First-principles data

Formula & Space group & Case & Theory & Remark & Result & experiment \\
\hline
AlAs2Ga2Sb & P3m1 & - & r²SCAN & - & incompressibility 67 GPa & - \\
O9Pb3Ti2Zr & Pmm2 & -1% biaxial strain parallel to (001) & PBEsol & doubtful & electron effective mass m* 1.09 m0 & - \\
ordered Si0.5Ge0.5 & P6_3/mmc & - & GFN1-xTB (tight binding) & - & mean atomic volume 19 Å3/atom & - \\
HfN & P6_3/mmc & uniaxially strained by -1.6% along [0001] & PBEsol & - & average DOS within approximately ±0.2 eV of the Fermi level 0.247 states/eV per atom & - \\
Fe6Ga6Hf & Immm & under biaxial strain of +3% in the (001) plane, other dimensions fixed & LDA & - & mean distance to the closest neighbouring atom 2.497 Å; smallest first-neighbour distance of iron 2.437 Å; distance from iron to the furthest atom in its first coordination sphere 2.600 Å & - \\
SnTaTe4 & P2/m & - & PBE+D3(BJ) & - & mean atomic volume 29 Å3/atom & - \\
AlAs4Ga5P2 & R3 & - & PET-OMAD-S+D3(BJ) (machine-learned potential) & - & ΔH_f -0.3 eV/atom & - \\
ordered Sn0.125Si0.875 & P-43m & +1% biaxial strain parallel to (001) & GFN1-xTB (tight binding) & - & energy difference ΔE with respect to the unstrained lattice 1.654 meV per atom; ⟨σ_∥⟩ (tension positive) 1.154 GPa & - \\
Mo2W5 & Fmmm & +3% biaxial strain parallel to (001) & PBE & - & mean atomic volume 17 Å3/atom & - \\
Nb & - & - & LAK & - & stiffness matrix element C44 15.90 GPa & C44 = 29 GPa (bcc, single crystal, 300 K, adiabatic) \\
Fe2CoNi & P4/mmm & +1% biaxial strain in the (001) plane & MACE-MPA-0 (machine-learned potential) & - & mean atomic volume 12 Å3/atom & - \\
rock-salt LiCl & Fm-3m & +4.5% biaxial strain in the (110) plane, other dimensions held & PBE & - & electron effective mass m* 0.47 m0 & - \\